Simulation summary

* hexagonal BN, nitrogen–vacancy defect pair (N_B–V_B), at the measured lattice, charge -2, spin 1/2, about C1 symmetry, nucleus: B with 3 N at 1.42 to 1.52 Å, 2.55 Å from the atom with the most spin: HSE06 (remark: in a test radical the isotropic part was over 25% off the all-electron value) principal ¹¹B hyperfine value (smallest in size) -0.20 MHz, principal ¹¹B hyperfine value (middle in size) 2.00 MHz, principal ¹¹B hyperfine value (largest in size) 4.19 MHz, core-polarization part of the isotropic ¹¹B hyperfine coupling -2.10 MHz
* C (Fd-3m), B on C's site next to Mg on C's site, charge 0, spin 1/2, about Cs symmetry, nucleus: B with 3 C at 1.52 Å and 1 Mg at 1.88 Å, part of the defect, 3.24 Å from the atom with the most spin: HSE06 (remark: in a test radical the isotropic part was over 25% off the all-electron value) principal ¹¹B hyperfine value (smallest in size) -4.56 MHz, principal ¹¹B hyperfine value (middle in size) -6.00 MHz, principal ¹¹B hyperfine value (largest in size) -6.34 MHz, core-polarization part of the isotropic ¹¹B hyperfine coupling -0.21 MHz